Simulation summary

| compound | symmetry | case | theory | remark | energy relative to the rock-salt phase [meV atom⁻¹] |
|---|---|---|---|---|---|
| TiN | P63/mmc | started as wurtzite | RPA@r2SCAN | - | 181.3 |
| SrO | P63/mmc | input structure in space group P63/mmc | HSE06 | doubtful: it includes the strain energy of another functional's geometry | 63.69 |